Q: What does r²SCAN give for KInO2 [P63/mmc]?
A: The electron effective mass is 0.33 m_e.

Task: estimate the mBEEF result for Tl2KRbBr2Cl2 [P2/m, monoclinic].
Answer: electron effective mass 0.54 m_e